DFT results

At the r2SCAN level, an O–P defect pair (O<sub>i</sub>–P<sub>Si</sub>) in α-quartz SiO<sub>2</sub> (net spin 1 μB at charge 0 and 0 μB at charge -1, in a metastable form at charge 0) (remark: one vibration describes it poorly; from an extrapolated curve; such values missed their lab check) shows a Huang–Rhys factor on the q = 0 potential energy surface, starting from the q = -1 structure of 48.